DFT results

- theta-Al₂O₃, Ga–Si defect pair (Ga_Al–Si_Al), charge 0, spin 1/2, on the Al site with 4 O at a mean 1.77 Å and the Al site with 4 O at a mean 1.77 Å, about C1 symmetry, nucleus: O with 2 Al at 1.82 to 1.83 Å and 1 Ga at 1.84 Å, 3.34 Å from the atom with the most spin: r2SCAN on HSE06 geometries (remark: this charge is never the stable one; in a test radical the isotropic part was over 25% off the all-electron value) isotropic ¹⁷O HFCC -89.3 MHz, axial component of the ¹⁷O hyperfine tensor, (A∥ − A_iso)/2 -8.97 MHz
- HfO2 (Pca21), La on Hf's site next to Ta on Hf's site, charge -3, spin 1/2, about C1 symmetry, nucleus: O with 4 Hf at 2.13 to 2.26 Å, 3.67 Å from the atom with the most spin: r2SCAN on HSE06 geometries (remark: the electron may be partly the host's own; in a test radical the isotropic part was over 25% off the all-electron value) isotropic ¹⁷O HFCC -6.43 MHz, axial component of the ¹⁷O hyperfine tensor, (A∥ − A_iso)/2 -1.53 MHz
- monoclinic ZrO₂ (No. 14), Mn atom occupying a Zr lattice site, charge -2, spin 5/2, about C1 symmetry, nucleus: O with 3 Zr at 2.10 to 2.19 Å and 1 Mn at 2.45 Å, 2.45 Å from the atom with the most spin: HSE06 isotropic ¹⁷O HFCC -4.70 MHz, axial component of the ¹⁷O hyperfine tensor, (A∥ − A_iso)/2 -1.05 MHz, CQ(¹⁷O) 1.45 MHz, EFG asymmetry parameter η 0.49, net spin within the atom's Voronoi cell 0.029 electrons, spin-up minus spin-down s occupation in the atom's PAW sphere 0.003 electrons